## La2TbTiO6 (space group P-62m)
r2SCAN+U results
remark: 4f levels left out
calculated least direct gap: 0.37 eV

## SrCu2S2 (space group I41/amd)
DFT-HSE06 results
calculated least direct gap: 3.07 eV
calculated band gap with spin-orbit coupling: 3.06 eV